transition-state theory with Eckart tunneling on PW6B95-D3(BJ)//ωB97X-D3(BJ) gives the gas-phase ligand exchange Ir(acac)3 + AlH3 → IrH(acac)2 + AlH2(acac) (acac: acetylacetonate) (remark: not checked against measurements; in ωB97M-V at 300 °C it's limited by collisions, so only an upper bound; part of the path wasn't followed, so the barrier may be higher; a far lower saddle may exist; overstated, as the saddle lies below the reactants) a log10 of the rate constant in cm³ molecule⁻¹ s⁻¹ (100 °C, high-pressure limit) of -9.4, a log10 of the rate constant in cm³ molecule⁻¹ s⁻¹ (200 °C, high-pressure limit) of -9.3, a log10 of the rate constant in cm³ molecule⁻¹ s⁻¹ (300 °C, high-pressure limit) of -9.4 and a log10 of the rate constant in cm³ molecule⁻¹ s⁻¹ (400 °C, high-pressure limit) of -9.7. transition-state theory with Eckart tunneling on PBE0-D3(BJ)//ωB97X-D3(BJ) gives the gas-phase proton-transfer reaction TiCl3F + HCl → TiCl4 + HF (remark: the same calculation in ωB97M-V missed its lab check on rates) a log10 of the rate constant in cm³ molecule⁻¹ s⁻¹ (100 °C, high-pressure limit) of -20.5, a log10 of the rate constant in cm³ molecule⁻¹ s⁻¹ (200 °C, high-pressure limit) of -19.0, a log10 of the rate constant in cm³ molecule⁻¹ s⁻¹ (300 °C, high-pressure limit) of -18.0 and a log10 of the rate constant in cm³ molecule⁻¹ s⁻¹ (400 °C, high-pressure limit) of -17.2. transition-state theory with Eckart tunneling on PW6B95-D3(BJ)//ωB97X-D3(BJ) gives TaH2(CH3O)3 + AlH3 → TaH3(CH3O)2 + AlH2(CH3O) (gas-phase ligand exchange) (remark: not checked against measurements; in ωB97M-V at 300 °C it's limited by collisions, so only an upper bound; overstated, as the saddle lies below the reactants; the pair may be trapped as a complex) a log10 of the rate constant in cm³ molecule⁻¹ s⁻¹ (100 °C, high-pressure limit) of -9.5, a log10 of the rate constant in cm³ molecule⁻¹ s⁻¹ (200 °C, high-pressure limit) of -9.4, a log10 of the rate constant in cm³ molecule⁻¹ s⁻¹ (300 °C, high-pressure limit) of -9.4 and a log10 of the rate constant in cm³ molecule⁻¹ s⁻¹ (400 °C, high-pressure limit) of -9.3. transition-state theory with Eckart tunneling on PBE0-D3(BJ)//ωB97X-D3(BJ) predicts that the gas-phase protolysis SiCl(CH3)2(N(CH3)2) + HCl → SiCl2(CH3)(N(CH3)2) + CH4 (remark: the same calculation in ωB97M-V missed its lab check on rates) has a log10 of the rate constant in cm³ molecule⁻¹ s⁻¹ (100 °C, high-pressure limit) of -33.8, a log10 of the rate constant in cm³ molecule⁻¹ s⁻¹ (200 °C, high-pressure limit) of -29.5, a log10 of the rate constant in cm³ molecule⁻¹ s⁻¹ (300 °C, high-pressure limit) of -26.6 and a log10 of the rate constant in cm³ molecule⁻¹ s⁻¹ (400 °C, high-pressure limit) of -24.6.